First-principles data

VW₂N₃ in No. 155 by LDA => density of states within about 0.4 eV of the Fermi level 0.504 states/eV per atom